Computed values

formula	space group	method	formation energy from the elements [eV atom⁻¹]
BePbSSe	P3m1	rev-vdW-DF2	-0.6